DFT results

HfSe₄Te (space group P2/m); HSE06 (remark: doubtful); m_h* (harmonic average over directions): 0.162 mₑ
As4N6O (space group Pnnm), on the lattice of P4N6O; r²SCAN+D4; m_h* (harmonic average over directions): 1.746 mₑ
ZnGaNO (space group Pca21), +3% uniaxial strain along [100]; PBEsol; m_h* (harmonic average over directions): 0.405 mₑ; strain energy per atom: 6.447 meV/atom; uniaxial normal stress (compression negative): 6.143 GPa
CH7P7O4 (space group Pc), +2% biaxial strain in the (100) plane; r²SCAN+D3(BJ) (remark: doubtful); m_h* (harmonic average over directions): 1.583 mₑ